First-principles data

pyrochlore Gd2Sn2O7, +1.8% shear deformation between [110] and [001]
functional: hybrid DFT (HSE06)
magnetization M: 1.27 μB per atom